Calculated properties

compound, space group, method, nearest neighbours (Pu–O) [Å], nearest neighbours (Rb–O) [Å]
Rb6PuO6, "R-3, #148", r2SCAN, 2.10, 2.73